At the r2SCAN level, Pt$_3$Ru (P4/mmm) shows a volume of 14.8 Å³/atom.
At the SOGGA11 level, the Ca$_{Yb}$ defect (9-fold site) in Ag$_3$Yb$_5$ (Fmmm) (1 out of 20) shows a density of states within about 0.4 eV of the Fermi level of 0.592 states/eV per atom.
According to GAM, the O$_{F}$ defect in MoSrF$_6$ (R$\bar{3}$) (4.17% O doping) has a spin polarisation near the Fermi level of 100 %, a net spin moment of the cell of 7 μB and a largest spin moment on one atom of 1.774 μB.
According to MACE-MPA-0 (machine-learned potential), the neutral Ta$_{Nb}$ defect (site 3 of 3) in Nb$_3$TaHf$_4$N$_8$ (Pm) (32-atom host supercell, chemical potentials taken from the elemental phases) has a formation energy of 0.06 eV.
At the SevenNet-l3i5 (machine-learned potential) level, Ni$_2$Pd$_3$Ru (P2/m) shows a shear modulus (Hill average) of 65.65 GPa, a Young's modulus (Hill average) of 176.4 GPa, a Poisson's ratio (Hill average) of 0.344, a longitudinal speed of sound in a polycrystal of 5.071 km/s, a transverse speed of sound in a polycrystal of 2.474 km/s and an elastic Debye temperature of 344.4 K.
At the r2SCAN level, NiPtNb$_2$ (P4/mmm) shows a density of states within about 0.4 eV of the Fermi level of 0.692 states/eV per atom.
At the r2SCAN level, a slab model of the (101) surface of Ga$_4$Ta$_2$Sc (thickness ≈ 13 Å, indices referred to the ordered cell, Zn substituted for the outermost Ga) shows a density of states within about 0.2 eV of the Fermi level of 0.768 states/eV per atom.
According to PBEsol+SOC, scheelite-type barium tungsten oxide (I4$_1$/a) has a computed widest gap near the Fermi level of 4.532 eV and a computed gap between filled and empty levels of 4.532 eV.
At the BEEF-vdW level, Pb$_2$SrCs$_2$Se$_4$ (C2/m) shows a hole mass (harmonic mean over directions) of 1.068 m_e.
At the MGGAC level, AuNi$_2$La$_2$ (110) (Cmmm) (11.3 Å slab) shows a work function of 2.60 eV.
At the PBEsol+DMFT level, NiZr$_3$Hf$_3$Sb$_2$ (P31m) shows a largest lasting moment of a d shell in the paramagnet of 0.034 μB and a largest instantaneous moment of a d shell of 1.082 μB.
At the LDA level, ScGe$_2$BiTe$_5$ (R3m) shows a density of states within about 0.4 eV of the Fermi level of 0.231 states/eV per atom.